[LDA] TlKTeCl6 (R-3m), superlattice, 2/2 stacking: mass density = 4.210 g/cm³, ⟨dNN⟩ = 2.712 Å, unit-cell parameter a = 6.879 Å, lattice parameter c = 33.72 Å, average distance d_avg from Tl to the 12 nearest atoms = 3.441 Å, average distance d_avg from K to the 12 nearest atoms = 3.441 Å
[PBE] Sn2Ni7Si2 (P3m1), superlattice, 4/4 stacking: mass density = 8.002 g/cm³, ⟨dNN⟩ = 2.402 Å, unit-cell parameter a = 4.053 Å, lattice parameter c = 20.55 Å, average distance d_avg from Sn to the 8 nearest atoms = 2.617 Å, average distance d_avg from Si to the 8 nearest atoms = 2.489 Å
[PBEsol] rock-salt HfN: mass density = 13.97 g/cm³, unit-cell parameter a = 4.507 Å, average distance d_avg from Hf to the 6 nearest atoms = 2.253 Å; vs experimental value: density = 13.8 g/cm³ (NaCl type, X-ray density), a = 4.525 Å (rock-salt)
[PBEsol] Pb3SnSe4 (R3m): mass density = 7.811 g/cm³, ⟨dNN⟩ = 2.942 Å, unit-cell parameter a = 8.599 Å, lattice parameter c = 10.52 Å, average distance d_avg from Se to the 6 nearest atoms = 3.041 Å